1. amorphous InGaZnO4 cooled from the melt at 3 K/ps, nearest metal to an H on metal at an O vacancy holding one H (charge +1): LAK ΔSCF on r2SCAN geometries (remark: not checked against measurements; a learned potential made the glass; without the cell's charged background, about 0.2 eV higher per unit of positive charge; some sites include a lasting rearrangement of the glass) In 3d core-level shift (CLS) averaged over 5 In sites and referenced to the mean In binding energy in the defect-free film 0.20 eV, In 3d BE shift vs. the defect-free film's In mean (lowest of 5 In sites) -0.31 eV, In 3d core-level shift (CLS) from the mean In 3d BE of the defect-free film, maximum across the 5 sites that are In 0.71 eV, Zn 2p core-level shift (CLS) averaged over 7 Zn sites and referenced to the mean Zn binding energy in the defect-free film 0.24 eV, Zn 2p BE shift vs. the defect-free film's Zn mean (lowest of 7 Zn sites) -0.12 eV, Zn 2p core-level shift (CLS) from the mean Zn 2p BE of the defect-free film, maximum across the 7 sites that are Zn 0.73 eV